Simulation summary

According to r2SCAN+rVV10, a lone Nb ad-atom on Cu(110) (remark: functionals disagree on its spin) has a shortest interatomic distance to Cu at the top of the lowest hopping barrier of 2.42 angstrom, a transition-state height above the clean surface's topmost atom, for the lowest-barrier hop of 1.19 angstrom, a Bader charge in the transition state (TS) of the easiest hop of 0.75 e and an abs(μ_spin) on the adatom (Hirshfeld, easiest-hop saddle) of 2.02 Bohr magnetons.